Within HSE06 hybrid DFT, a Si vacancy with added 4 H near the interface of SiO2 on Si0.75Ge0.25(001) strained to Si (at a depth of 3.5 Å in the Si0.75Ge0.25 from interface 1) (remark: one site in one model; a nearby site is lower; a lower state of another sort isn't counted; includes a wider rearrangement of the stack; not checked against measurements) is found to have an energy released on binding 4 free H atoms at constant charge 0 of 11.93 eV, a binding energy vs. 4 free H atoms (bound if > 0), Fermi energy at the valence-band maximum of Si0.75Ge0.25 of 11.93 eV and an energy gained on binding 4 isolated hydrogen atoms, Fermi level at mid-gap of Si0.75Ge0.25 of 11.90 eV.